Task: estimate the r2SCAN result for monoclinic RbTaO3 (space group C2/m).
Answer: modulus of elasticity in shear 29 GPa and modulus of elasticity 78 GPa